Computed values

formula	symmetry	theory	result
ScTi₄Co₅	P4/mmm	r²SCAN	minimum Ti–Co interatomic distance 2.53 Å; minimum Sc–Co interatomic distance 2.75 Å
Ca₆AlSi₂	Immm	r²SCAN	shortest Si–Si distance 2.42 Å; minimum Ca–Si interatomic distance 2.99 Å; minimum Al–Si interatomic distance 3.23 Å; minimum Ca–Al interatomic distance 3.28 Å
Na₃MnSiO₄(BO₃)	P2₁/m	r²SCAN+U	minimum B–O interatomic distance 1.32 Å; minimum Si–O interatomic distance 1.61 Å; minimum Mn–O interatomic distance 1.89 Å; minimum Na–O interatomic distance 2.24 Å
Fe₂OF₃	Cm	r²SCAN+U	minimum Fe–O interatomic distance 1.84 Å; minimum Fe–F interatomic distance 1.96 Å
Y₂Cu₃AuAl₄	P4̄m2	r²SCAN	minimum Cu–Al interatomic distance 2.37 Å; minimum Au–Al interatomic distance 2.51 Å; minimum Y–Cu interatomic distance 3.17 Å
Ba₂ScPt₄Ga₃	P4̄m2	r²SCAN	minimum Pt–Ga interatomic distance 2.55 Å; minimum Sc–Pt interatomic distance 2.69 Å; minimum Ba–Ga interatomic distance 3.41 Å
ScZrMoO₆	P4₂nm	r²SCAN+U	minimum Mo–O interatomic distance 1.92 Å; minimum Sc–O interatomic distance 2.07 Å; minimum Zr–O interatomic distance 2.07 Å
Co₅Ir₄	I4/mmm	r²SCAN	shortest Co–Co distance 2.53 Å; minimum Co–Ir interatomic distance 2.53 Å